First-principles data

Compound  Space group  System  Functional  Remark  Result
Ga2Sb3N4As  Imm2, no. 44  -  r2SCAN meta-GGA  doubtful  electronic density of states near the Fermi level (within about 0.2 eV) 0.234 states/eV per atom
PdIrGe  P63/mmc  at 16 GPa  PBEsol+SOC  -  electronic density of states near the Fermi level (within about 0.2 eV) 0.504 states/eV per atom
germanium (Ge)  -  sheet  DFT (PBEsol)  -  electronic density of states near the Fermi level (within about 0.2 eV) 0.138 states/eV per atom; mean 2D Young's modulus 55.32 N/m
ZrNi4Zn  F-43m, no. 216  uniaxial [001] strain of +1.6%  r2SCAN meta-GGA  -  electronic density of states near the Fermi level (within about 0.2 eV) 0.588 states/eV per atom